Relaxed structures from a DFT study of these cases:
- bulk polar (Pca21) HfO2; stress-free
- bulk hcp Ru; stress-free
- a shorted capacitor of polar (Pca21) HfO2 (111) between Ru(0001) electrodes; 6 cation planes thick, hcp Ru strained to fit the film, abrupt single-domain model

They can include metastable forms, forms that only their symmetry keeps from distorting, and reference structures, such as a clean host or a free molecule. Many lattices were held, and may come from another functional. Learned potentials proposed many of the starting structures, and made any amorphous part.

A periodic stack of film and electrode (24 Hf, 50 O and 42 Ru atoms), relaxed in r2SCAN+rVV10 with its third lattice vector free:
116
Lattice="-3.4706 6.1986 0 -7.2375 0 0 2.6864 1.5264 31.0857" pbc="T T T"
Hf -8.899 3.213 0.141
O -3.486 1.981 0.458
O -6.893 2.929 0.934
O -8.998 5.368 0.912
O -0.65 0.424 1.682
O -4.553 3.757 1.865
O -6.788 6.188 2.031
O -1.837 3.201 2.244
O -5.455 1.167 2.733
Hf -3.539 2.037 2.729
Hf -7.258 2.094 2.862
Hf -8.622 5.26 2.967
Hf -5.134 5.324 3.059
O -6.896 4.088 3.455
O -1.758 1.208 3.778
O -3.196 5.08 3.84
O -4.102 2.556 4.59
O -8.012 5.838 4.883
O -6.808 2.1 5.005
O -5.31 5.313 5.184
O -1.695 3.285 5.621
Hf -6.989 4.127 5.694
Hf -3.499 4.204 5.799
Hf -1.388 1.172 5.88
Hf -5.134 1.247 5.989
O -3.131 6.194 6.385
O -5.212 3.319 6.719
O -3.192 1.016 6.78
O -7.576 4.661 7.54
O -0.773 1.756 7.803
O -3.039 4.204 7.935
O -5.311 1.226 8.115
O -5.165 5.392 8.545
Hf -3.225 6.236 8.62
Hf -6.972 6.31 8.732
Hf -4.847 3.278 8.82
Hf -1.368 3.358 8.928
O -3.12 2.103 9.328
O -6.659 3.155 9.708
O -8.69 5.422 9.656
O -0.354 0.564 10.468
O -4.245 3.872 10.746
O -6.5 6.285 10.866
O -1.541 3.34 11.06
O -5.138 1.305 11.355
Hf -3.228 2.138 11.55
Hf -6.954 2.209 11.62
Hf -8.308 5.403 11.766
Hf -4.861 5.454 11.874
O -6.607 4.219 12.335
O -1.455 1.327 12.596
O -2.905 5.298 12.651
O -3.847 2.712 13.38
O -6.388 2.051 13.607
O -7.716 6.096 13.664
O -5.019 5.434 14.018
O -1.343 3.493 14.232
Hf -6.692 4.247 14.537
Hf -3.137 4.351 14.505
Hf -0.967 1.325 14.632
Hf -4.828 1.441 14.868
O -2.94 6.208 15.445
O -2.725 1.487 15.586
O -4.631 3.474 15.616
O 0.373 2.5 15.809
O -7.575 5.288 16.172
Ru -2.247 1.541 17.64
Ru -3.562 5.979 17.62
Ru -4.263 3.33 17.657
Ru -1.53 4.232 17.722
Ru -8.247 6.797 17.743
Ru 0.411 2.423 17.759
Ru -6.269 5.083 17.776
Ru -3.722 1.827 19.702
Ru -1.14 2.697 19.726
Ru -5.73 3.583 19.741
Ru -3.144 4.472 19.688
Ru -5.143 6.262 19.703
Ru -2.571 7.112 19.731
Ru -7.773 5.344 19.809
Ru -2.176 1.525 21.848
Ru 0.427 2.404 21.848
Ru -4.188 3.298 21.829
Ru -1.616 4.174 21.848
Ru -6.206 5.072 21.844
Ru -3.629 5.949 21.845
Ru -8.252 6.857 21.844
Ru -3.731 1.795 23.984
Ru -1.108 2.688 23.976
Ru -5.762 3.576 23.986
Ru -3.152 4.457 23.977
Ru -0.535 5.352 23.998
Ru -5.176 6.214 23.995
Ru -2.558 7.118 24.002
Ru -2.159 1.521 26.073
Ru 0.421 2.393 26.133
Ru -4.211 3.291 26.072
Ru -1.6 4.173 26.068
Ru -6.253 5.043 26.122
Ru -3.601 5.933 26.103
Ru -1.018 6.833 26.149
Ru -3.628 1.889 28.115
Ru -1.113 2.668 28.105
Ru -5.739 3.52 28.141
Ru -3.112 4.46 28.074
Ru -5.144 6.201 28.081
Ru -0.588 5.337 28.195
Ru -2.626 7.086 28.223
O -5.124 5.986 30.045
O 1.626 3.142 30.178
O -2.899 2.602 30.255
O -0.602 5.689 30.305
O -2.771 6.835 30.627
Hf -0.83 7.692 30.928
Hf -2.464 4.701 30.984
Hf -4.632 7.704 31.034

A periodic stack of film and electrode (24 Hf, 50 O and 42 Ru atoms), relaxed in r2SCAN+rVV10 with its third lattice vector free:
116
Lattice="-3.4706 6.1986 0 -7.2375 0 0 -1.7722 1.6431 31.1489" pbc="T T T"
Hf -8.937 3.218 0.028
Hf -5.17 3.185 0.031
O -3.394 2.025 0.553
O -8.99 5.249 0.822
O -7.051 3.072 0.897
O -0.663 0.436 1.675
O -4.644 3.708 1.985
O -6.876 6.229 2.094
O -1.9 3.228 2.253
O -5.526 1.182 2.732
Hf -3.556 2.042 2.749
Hf -7.311 2.142 2.822
Hf -8.688 5.269 2.915
Hf -5.195 5.358 3.037
O -6.967 4.118 3.469
O -1.768 1.237 3.783
O -3.254 5.09 3.85
O -4.131 2.539 4.637
O -8.107 5.832 4.901
O -6.861 2.132 5.018
O -5.376 5.339 5.17
O -8.99 3.294 5.674
Hf -7.05 4.151 5.675
Hf -3.552 4.228 5.774
Hf -1.444 1.191 5.868
Hf -5.189 1.263 5.97
O -10.448 6.22 6.407
O -5.262 3.357 6.725
O -3.245 1.003 6.796
O -7.613 4.653 7.571
O -8.092 1.758 7.84
O -3.093 4.233 7.954
O -5.374 1.246 8.112
O -5.223 5.412 8.585
Hf -10.522 6.257 8.616
Hf -7.026 6.33 8.716
Hf -4.917 3.306 8.798
Hf -8.657 3.379 8.912
O -3.205 2.126 9.342
O -6.711 3.125 9.745
O -8.74 5.462 9.675
O -7.633 0.573 10.507
O -4.297 3.902 10.737
O -6.56 6.313 10.891
O -8.831 3.364 11.065
O -5.221 1.306 11.532
Hf -3.281 2.167 11.522
Hf -7.031 2.229 11.648
Hf -8.367 5.399 11.751
Hf -4.878 5.471 11.876
O -6.631 4.222 12.318
O -1.534 1.373 12.618
O -10.171 5.303 12.706
O -3.937 2.815 13.308
O -7.693 6.001 13.688
O -6.612 2.209 13.8
O -5.05 5.51 14.073
O -8.652 3.511 14.418
Hf -6.747 4.266 14.502
Hf -3.276 4.308 14.596
Hf -8.342 1.321 14.676
Hf -4.905 1.385 14.71
O -10.035 6.342 15.266
O -2.986 1.6 15.384
O -5.033 3.406 15.428
Ru -9.394 6.599 17.341
Ru -3.147 1.354 17.416
Ru -7.303 4.887 17.428
Ru -7.853 2.291 17.457
Ru -5.252 3.189 17.453
Ru -9.829 4.03 17.505
Ru -4.663 5.782 17.483
Ru -4.775 1.629 19.44
Ru -2.147 2.517 19.509
Ru -6.801 3.431 19.511
Ru -4.166 4.297 19.51
Ru -8.808 5.192 19.511
Ru -6.214 6.055 19.487
Ru -10.833 6.971 19.48
Ru -3.227 1.347 21.587
Ru -7.84 2.24 21.609
Ru -5.244 3.11 21.594
Ru -9.864 4.008 21.606
Ru -7.27 4.898 21.597
Ru -4.657 5.788 21.599
Ru -9.296 6.674 21.596
Ru -4.753 1.622 23.729
Ru -2.161 2.51 23.733
Ru -6.804 3.407 23.741
Ru -4.17 4.294 23.714
Ru -6.207 6.059 23.741
Ru -8.811 5.168 23.758
Ru -10.846 6.947 23.751
Ru -5.258 3.118 25.797
Ru -9.313 6.63 25.844
Ru -7.878 2.232 25.889
Ru -9.85 4.008 25.859
Ru -7.279 4.898 25.88
Ru -4.676 5.778 25.878
Ru -6.65 7.518 25.876
Ru -4.772 1.682 27.766
Ru -4.17 4.236 27.825
Ru -6.759 3.313 27.906
Ru -10.829 6.923 27.904
Ru -2.221 2.527 27.973
Ru -8.96 5.245 27.964
Ru -6.076 6.147 28.021
O -7.315 4.915 29.036
O -5.298 2.821 29.315
O -9.817 6.203 29.713
O -2.754 3.232 30.013
O -5.191 5.833 30.294
O -7.439 2.85 30.759
O -7.353 6.932 30.962
Hf -5.339 7.824 30.961
Hf -5.665 1.694 31.08
